1. scheelite-type barium tungstate in No. 88: vdW-DF3-opt2 volume per atom 16.8 Å³ per atom
2. tetragonal CuAuSrGe2 in No. 119: DFT (PBEsol) lowest q = 0 optical phonon frequency ν_opt (minus sign if imaginary) 23.67 cm⁻¹
3. monoclinic LaSeO3Cl in No. 11: DFT (PBEsol) bulk modulus K 38 GPa
4. trigonal Bi2In5Cs in No. 156: DFT (PBEsol) enthalpy of formation -0.02 eV/atom
5. AgGa2BiSe2 in I-4m2: PET-MAD-S 1.6 (machine-learned potential) volume per atom 27.5 Å³ per atom
6. Pd2Co5NiGe4 in Fmm2: PBEsol+DMFT maximum PM-phase persistent d-shell moment 0.588 Bohr magnetons, maximum short-time (τ = 0) d-shell moment 1.500 Bohr magnetons, QP mass enhancement 1.815
7. orthorhombic AuCuRb2C4 in No. 47, pressurized to 1.5 GPa: r2SCAN meta-GGA lowest q = 0 optical phonon frequency ν_opt (minus sign if imaginary) 26.66 cm⁻¹
8. Ba4MgTe5 in R-3m: DFT (PBEsol) elastic stiffness constant C13 27.00 GPa, elastic stiffness constant C33 51.71 GPa, elastic stiffness constant C44 25.21 GPa, VRH Poisson's ratio 0.300, longitudinal wave speed cL in a polycrystal 3.256 km s⁻¹, S-wave velocity of the polycrystalline material 1.742 km s⁻¹